{"formula": "short-circuited TiN(111)/Al0.67Sc0.33N(0001)/TiN(111) capacitor with a wurtzite film and Ti-terminated electrodes", "case": "8 cation planes thick, ordered alloy with zigzag chains of the rarer cation, rock-salt TiN strained to fit the film, abrupt single-domain model, polarized from bottom to top, with one added N atom in the layer of cation plane 3 from the bottom, one per 55 Å², neutral cell", "xc": "r²SCAN+rVV10", "remark": "not checked against measurements; the electrode is strained by up to 5.6%", "raw formation energy of an added N atom with respect to N2 at 0 K [eV]": 2.07, "electrons transferred from defect to bottom-electrode atoms (Bader)": -0.28, "electrons transferred from defect to top-electrode atoms (Bader)": -0.04, "Bader charge of the added N [e]": -1.41}